Simulation summary

the (43-71) twin boundary in WC-type TaN | DFT-r2SCAN (remark: a lower structure may exist) | shortest distance between two nitrogen atoms: 2.54 Å | min. N–Ta distance, d_min: 1.99 Å | shortest distance between two tantalum atoms: 2.74 Å
an extra Co atom in amorphous SiO2, charge +1, Fermi level at mid-gap, mean over cells' lowest sites | DD-PBE0 on r2SCAN geometries (remark: not checked against measurements; a learned potential made the glass) | incorporation energy relative to an isolated Co atom: -1.84 eV
Si-O bond breaking by HF₂⁻(aq) in SiO₂ modeled as a Si(OH)F₂-OSi(OH)₃ cluster, microsolvated by 3 extra waters, 1 mol/L etchant, associative route | LC-ωPBE-D3(BJ)/SMD//B3LYP-D4 (remark: this method missed its lab check) | Gibbs free energy barrier at 25 °C (largest rise from the reactants or any preceding minimum): 48.8 kJ mol⁻¹ | log₁₀(k_TST/s⁻¹) per bond (25 °C, [etchant] = 1 M): 4.3
gaseous Ni(CO)2(PF3), name: dicarbonyl(trifluorophosphine)nickel | ωB97X-D3(BJ) | centre-to-ligand Ni–C distance: 1.807 Å | Ni–P distance: 2.093 Å | θ_C-Ni-C: 123 degrees | smallest angle subtended at nickel by its carbon and phosphorus neighbours: 117 degrees | maximum C-Ni-P angle: 120 degrees
a-InGaZnO₄ (low density, 4.75 g/cc), In atom (with a share of the trapped electrons; neighbours O at 2.14, 2.16 and 2.19 Å; nearest metal Zn at 2.57 Å; 2.28 Å from the defect) at an O vacancy (charge 0; the missing O was bonded to 1 In, 1 Ga and 2 Zn; nearest metals Zn at 2.1 Å, Ga at 2.2 Å, In at 2.3 Å, Zn at 2.4 Å and Zn at 3.0 Å) | DFT-r2SCAN (remark: such values missed their lab check, which had only other elements; a learned potential made the glass) | indium-115 quadrupolar coupling C_Q: -320 MHz | quadrupolar asymmetry parameter η_Q: 0.73
gas-phase reaction GeMe3(tBu) → GeMe3 + tBu | ωB97M-V//PBE0-D3(BJ) | BDE at 298 K: 300.3 kJ mol⁻¹ | reaction Gibbs free energy at 298 K and 1 bar: 239 kJ mol⁻¹ | reaction Gibbs free energy at 500 K and 1 bar: 197 kJ mol⁻¹ | reaction Gibbs free energy at 700 K and 1 bar: 156 kJ mol⁻¹
the aqueous cleavage of the Si-O bond of Si(OH)2F-OSiH3 (a cluster model of SiO2) by water (helped by NH4⁺), 3 further explicit waters, etchant at 1 mol/L, associative path | B3LYP-D4/C-PCM (remark: this method missed its lab check) | Gibbs free energy increase at 25 °C between the two points that define the ωB97M-V barrier: 64.0 kJ mol⁻¹
gas-phase reaction Ir(MeCp)(C2H4)2 → Ir(C2H4)2 + MeCp | ωB97M(2)//PBE0-D3(BJ) (remark: not checked against measurements; far from the other functionals) | BDE at 298 K: 396.4 kJ mol⁻¹
polar orthorhombic (Pca21) ZrO2 with Sc on 3.12% of the cation sites and F on 1.56% of the anion sites, stress-free, one quasi-random Zr31ScO63F cell, uniform polarization reversal with oxygen crossing the cation planes, through Pbcm | r2SCAN+rVV10 (remark: not checked against measurements) | polarisation switching barrier: 126.3 meV per formula unit | reaction energy of polarization switching, E_final − E_initial, without dopant rearrangement: 0.0 meV per formula unit | half of the polarisation reversal 2P_s along the c-axis: 65.6 μC cm⁻²
NH₂/NH-terminated β-Si₃N₄(0001) (6.0 NH₂ nm⁻², 6.0 NH nm⁻²), band of the symmetric N-H stretch of weakly hydrogen-bonded NH2 bonded to Si (2 modes per cell) at the reacting site before the step N-H* + SiMe3Cl → N-SiMe3* + HCl, simulation cell of 1.5 nm² | r2SCAN+rVV10 (remark: not checked against measurements) | I_IR per cell (E ⊥ surface): 0.0 km/mol
RhF adsorbate on the Al/Rh-terminated RhAl(110) facet | RPBE//rev-vdW-DF2 (remark: the same calculation in rev-vdW-DF2 missed its lab check) | formation energy, ΔE_form, using solid Rh, HF gas and H₂ gas as references: 0.67 eV
unimolecular gas-phase decomposition of V(OH)₄ to V(OH)₃ + OH | CCSD(T)//ωB97X-D3(BJ) (remark: not checked against measurements; some of this molecule's thresholds have a large triples correction) | BDE at 0 K: 4.04 eV
bare Cu(111), Cl atom (in Cl2OP; bonded to P) of reacted POCl3 (split into Cl2OP (on Cu) and Cl (on Cu)), coverage 1.14 per nm² | r2SCAN+rVV10 (remark: other products may be lower) | d_Cl-P: 2.05 Å | Δz above the uppermost heavy atom of the adsorbate-free surface: 3.7 Å
gaseous GaMe2(OPh), name: dimethyl(phenoxo)gallium | ωB97M-V//ωB97X-D3(BJ) | root-mean-square (RMS) radius of the orbital occupied by the extra electron in the geometry-optimized anion: 2.1 Å
W(CO)₆ on mono-Cl-terminated Ge(100)-(2×1), both dimer atoms carrying one Cl each, 0.78 intact molecules per nm² | ωB97M-V//r2SCAN+rVV10 (remark: not checked against measurements) | adsorption energy (negative if bound): -0.60 eV
amorphous oxide of In and Zn in the atomic ratio 5:1, O atom (bonded to 4 In; 3.04 Å from the defect) at interstitial H (charge -1; as a hydroxyl; nearest metals In at 2.7 Å, In at 2.8 Å, In at 2.8 Å, In at 2.8 Å and In at 2.9 Å) | LAK on r2SCAN geometries (remark: such values missed their lab check; a learned potential made the glass; metals trap two of the electrons, and in HSE06 such forms are almost never as stable as charge +1; includes a lasting rearrangement of the glass) | ¹⁷O C_Q: 1.35 MHz